DFT results

r2SCAN+U gives monoclinic PbCuCoF6 (C2/c) a hole band mass in a direction inclined at 6° to [100] of 14 m_e.